Q: What does DFT (r2SCAN) give for Hf2RhPd in C2/m?
A: The Rh-site Vzz is 6.67 ×10²¹ V/m², the asymmetry parameter η of the Rh EFG tensor is 0.16, the Pd-site Vzz is 7.01 ×10²¹ V/m², the asymmetry parameter η of the Pd EFG tensor is 0.52, the Pd quadrupolar coupling constant CQ (absolute value) is 112 MHz and the maximum palladium nuclear quadrupole resonance (NQR) frequency is 32.0 MHz.

Task: estimate the DFT (r2SCAN) result for Na3Sc3SnO8 in R-3m.
Answer: Na-site Vzz -0.77 ×10²¹ V/m², asymmetry parameter η of the Na EFG tensor 0.68, Na quadrupolar coupling constant CQ (absolute value) 1.93 MHz, maximum sodium nuclear quadrupole resonance (NQR) frequency 1.03 MHz, Sc-site Vzz 3.23 ×10²¹ V/m² and asymmetry parameter η of the Sc EFG tensor 0.08

Q: What does r²SCAN+rVV10 give for Tl2TeBr2Cl4 in I4/m?
A: The Tl-site Vzz is -1.46 ×10²¹ V/m², the asymmetry parameter η of the Tl EFG tensor is 0.00, the Te-site Vzz is -7.02 ×10²¹ V/m², the asymmetry parameter η of the Te EFG tensor is 0.00, the Br-site Vzz is 31.1 ×10²¹ V/m² and the asymmetry parameter η of the Br EFG tensor is 0.00.

Task: estimate the DFT (r2SCAN) result for Ag3SrBa2O6 in P4/mmm.
Answer: Ba-site Vzz 10.2 ×10²¹ V/m², asymmetry parameter η of the Ba EFG tensor 0.00, Ba quadrupolar coupling constant CQ (absolute value) 58.3 MHz, maximum barium nuclear quadrupole resonance (NQR) frequency 29.2 MHz, Sr-site Vzz -3.69 ×10²¹ V/m² and asymmetry parameter η of the Sr EFG tensor 0.00

Task: estimate the DFT (r2SCAN) result for ZnNiNb in P-62m.
Answer: Nb-site Vzz -2.05 ×10²¹ V/m², asymmetry parameter η of the Nb EFG tensor 0.34, Nb quadrupolar coupling constant CQ (absolute value) 15.9 MHz, maximum niobium nuclear quadrupole resonance (NQR) frequency 2.62 MHz, Zn-site Vzz 2.43 ×10²¹ V/m² and asymmetry parameter η of the Zn EFG tensor 0.91

Q: What does DFT (r2SCAN) give for Ga3CoY3Si2 in P-62m?
A: The Ga-site Vzz is -8.36 ×10²¹ V/m², the asymmetry parameter η of the Ga EFG tensor is 0.04, the Ga quadrupolar coupling constant CQ (absolute value) is 34.6 MHz, the maximum gallium nuclear quadrupole resonance (NQR) frequency is 17.3 MHz, the Si-site Vzz is -4.27 ×10²¹ V/m² and the asymmetry parameter η of the Si EFG tensor is 0.00.

Task: estimate the DFT (r2SCAN) result for YbClF in P4/nmm.
Answer: F-site Vzz 0.84 ×10²¹ V/m² and asymmetry parameter η of the F EFG tensor 0.00

Task: estimate the DFT (r2SCAN) result for Sr3Li2 in P42/mnm.
Answer: Li-site Vzz 0.01 ×10²¹ V/m²

Q: What does DFT (r2SCAN) give for Sc2N in P63mc?
A: The N-site Vzz is 0.48 ×10²¹ V/m², the asymmetry parameter η of the N EFG tensor is 0.00, the N quadrupolar coupling constant CQ (absolute value) is 0.238 MHz and the maximum nitrogen nuclear quadrupole resonance (NQR) frequency is 0.178 MHz.

Task: estimate the DFT (r2SCAN) result for AlNbNi2 in P63/mmc.
Answer: Ni-site Vzz 0.68 ×10²¹ V/m², asymmetry parameter η of the Ni EFG tensor 0.00, Ni quadrupolar coupling constant CQ (absolute value) 2.65 MHz, maximum nickel nuclear quadrupole resonance (NQR) frequency 1.33 MHz, Nb-site Vzz -10.3 ×10²¹ V/m² and asymmetry parameter η of the Nb EFG tensor 0.00

Q: What does DFT (r2SCAN) give for Y2PtAl8 in P4/mmm?
A: The Y-site Vzz is 0.68 ×10²¹ V/m² and the asymmetry parameter η of the Y EFG tensor is 0.00.

Q: What does r²SCAN+rVV10 give for PtN2S2 in C2/m?
A: The N-site Vzz is -11.5 ×10²¹ V/m², the asymmetry parameter η of the N EFG tensor is 0.01, the N quadrupolar coupling constant CQ (absolute value) is 5.67 MHz, the maximum nitrogen nuclear quadrupole resonance (NQR) frequency is 4.26 MHz, the S-site Vzz is -6.47 ×10²¹ V/m² and the asymmetry parameter η of the S EFG tensor is 0.01.

Task: estimate the r²SCAN+U result for SrBiMn2O6 in Cm.
Answer: Sr-site Vzz -2.13 ×10²¹ V/m², asymmetry parameter η of the Sr EFG tensor 0.08, Sr quadrupolar coupling constant CQ (absolute value) 15.7 MHz, maximum strontium nuclear quadrupole resonance (NQR) frequency 2.62 MHz, Bi-site Vzz -22.3 ×10²¹ V/m² and asymmetry parameter η of the Bi EFG tensor 0.32

Q: What does r²SCAN+rVV10 give for PtRb3P2 in C2/c?
A: The P-site Vzz is -6.77 ×10²¹ V/m² and the asymmetry parameter η of the P EFG tensor is 0.49.

Task: estimate the DFT (r2SCAN) result for antiperovskite AuCa3N.
Answer: Ca-site Vzz -10.4 ×10²¹ V/m², asymmetry parameter η of the Ca EFG tensor 0.00, Ca quadrupolar coupling constant CQ (absolute value) 10.2 MHz, maximum calcium nuclear quadrupole resonance (NQR) frequency 2.19 MHz, Au-site Vzz 0.00 ×10²¹ V/m² and N-site Vzz 0.00 ×10²¹ V/m²

Task: estimate the r²SCAN+rVV10 result for C2H5IN6PbS in P21/c.
Answer: Pb-site Vzz -12.9 ×10²¹ V/m², asymmetry parameter η of the Pb EFG tensor 0.92, S-site Vzz 20.9 ×10²¹ V/m², asymmetry parameter η of the S EFG tensor 0.50, S quadrupolar coupling constant CQ (absolute value) 35.0 MHz and maximum sulfur nuclear quadrupole resonance (NQR) frequency 18.2 MHz

Q: What does r²SCAN+rVV10 give for C12H10BrCuN6 in P-1?
A: The Cu-site Vzz is 5.75 ×10²¹ V/m², the asymmetry parameter η of the Cu EFG tensor is 0.21, the Cu quadrupolar coupling constant CQ (absolute value) is 30.6 MHz, the maximum copper nuclear quadrupole resonance (NQR) frequency is 15.4 MHz, the Br-site Vzz is 10.5 ×10²¹ V/m² and the asymmetry parameter η of the Br EFG tensor is 0.81.

Task: estimate the DFT (r2SCAN) result for Zr4MgC3 in R-3m.
Answer: Mg-site Vzz -1.76 ×10²¹ V/m², asymmetry parameter η of the Mg EFG tensor 0.00, Mg quadrupolar coupling constant CQ (absolute value) 8.47 MHz and maximum magnesium nuclear quadrupole resonance (NQR) frequency 2.54 MHz

Task: estimate the DFT (r2SCAN) result for RhRuCr2 in Pmmn.
Answer: Cr-site Vzz 1.92 ×10²¹ V/m², asymmetry parameter η of the Cr EFG tensor 0.60, Cr quadrupolar coupling constant CQ (absolute value) 6.97 MHz, maximum chromium nuclear quadrupole resonance (NQR) frequency 3.69 MHz, Ru-site Vzz -2.20 ×10²¹ V/m² and asymmetry parameter η of the Ru EFG tensor 0.76

Q: What does DFT (r2SCAN) give for Y4PtPSe2 in P2/m?
A: The P-site Vzz is 0.62 ×10²¹ V/m² and the asymmetry parameter η of the P EFG tensor is 0.07.

Task: estimate the DFT (r2SCAN) result for VNa6F12 in P-1.
Answer: V-site Vzz -1.25 ×10²¹ V/m², asymmetry parameter η of the V EFG tensor 0.29, V quadrupolar coupling constant CQ (absolute value) 1.57 MHz and maximum vanadium nuclear quadrupole resonance (NQR) frequency 0.334 MHz

Task: estimate the DFT (r2SCAN) result for Ti3VIn2C2 in P3m1.
Answer: V-site Vzz 1.16 ×10²¹ V/m², asymmetry parameter η of the V EFG tensor 0.07, V quadrupolar coupling constant CQ (absolute value) 1.46 MHz and maximum vanadium nuclear quadrupole resonance (NQR) frequency 0.313 MHz

Task: estimate the DFT (r2SCAN) result for Ag2MgP2S6 in C2/c.
Answer: P-site Vzz -0.57 ×10²¹ V/m² and asymmetry parameter η of the P EFG tensor 0.40

Q: What does DFT (r2SCAN) give for TiRhMnSe4 in Cm?
A: The Ti-site Vzz is -2.59 ×10²¹ V/m², the asymmetry parameter η of the Ti EFG tensor is 0.00, the Ti quadrupolar coupling constant CQ (absolute value) is 15.5 MHz and the maximum titanium nuclear quadrupole resonance (NQR) frequency is 3.31 MHz.

Q: What does DFT (r2SCAN) give for Ba3SrIn4 in P4/mmm?
A: The Sr-site Vzz is 2.02 ×10²¹ V/m², the asymmetry parameter η of the Sr EFG tensor is 0.00, the Sr quadrupolar coupling constant CQ (absolute value) is 14.9 MHz and the maximum strontium nuclear quadrupole resonance (NQR) frequency is 2.49 MHz.

Q: What does DFT (r2SCAN) give for AlSrB3O6F2 in P21/c?
A: The Sr-site Vzz is -5.35 ×10²¹ V/m², the asymmetry parameter η of the Sr EFG tensor is 0.93, the Sr quadrupolar coupling constant CQ (absolute value) is 39.5 MHz, the maximum strontium nuclear quadrupole resonance (NQR) frequency is 6.09 MHz, the Al-site Vzz is -1.03 ×10²¹ V/m² and the asymmetry parameter η of the Al EFG tensor is 0.39.

Task: estimate the DFT (r2SCAN) result for WTaO6 in Fm-3m.
Answer: Ta-site Vzz 0.00 ×10²¹ V/m², W-site Vzz 0.00 ×10²¹ V/m², O-site Vzz 0.26 ×10²¹ V/m², asymmetry parameter η of the O EFG tensor 0.00, O quadrupolar coupling constant CQ (absolute value) 0.159 MHz and maximum oxygen nuclear quadrupole resonance (NQR) frequency 0.048 MHz

Q: What does r²SCAN+rVV10 give for 1T-RhTe2 in P-3m1?
A: The Rh-site Vzz is 1.68 ×10²¹ V/m², the asymmetry parameter η of the Rh EFG tensor is 0.00, the Te-site Vzz is 3.75 ×10²¹ V/m² and the asymmetry parameter η of the Te EFG tensor is 0.00.

Q: What does DFT (r2SCAN) give for Au5AgBa6 in Immm?
A: The Ag-site Vzz is 0.49 ×10²¹ V/m² and the asymmetry parameter η of the Ag EFG tensor is 0.76.

Task: estimate the DFT (r2SCAN) result for Ta3NiRu2 in Cmmm.
Answer: Ni-site Vzz 2.07 ×10²¹ V/m², asymmetry parameter η of the Ni EFG tensor 0.42, Ni quadrupolar coupling constant CQ (absolute value) 8.10 MHz and maximum nickel nuclear quadrupole resonance (NQR) frequency 4.17 MHz

Task: estimate the DFT (r2SCAN) result for Al3W4Zr2C3 in C2/c.
Answer: Zr-site Vzz 2.43 ×10²¹ V/m², asymmetry parameter η of the Zr EFG tensor 0.89, Zr quadrupolar coupling constant CQ (absolute value) 10.3 MHz and maximum zirconium nuclear quadrupole resonance (NQR) frequency 2.78 MHz

Task: estimate the r²SCAN+rVV10 result for Si2H2S3 in P-421c.
Answer: Si-site Vzz -4.64 ×10²¹ V/m², asymmetry parameter η of the Si EFG tensor 0.02, H-site Vzz 1.38 ×10²¹ V/m², asymmetry parameter η of the H EFG tensor 0.01, H quadrupolar coupling constant CQ (absolute value) 0.095 MHz and maximum hydrogen nuclear quadrupole resonance (NQR) frequency 0.072 MHz